Simulation summary

compound; space group; theory; layer thickness between outermost nuclei [Å]; layer strain when freed [%]; layer spacing in the crystal [Å]; shortest contact between layers [Å]
RaB2H6; R3m, no. 160; r2SCAN+rVV10; 2.80; -1.4; 4.69; 2.48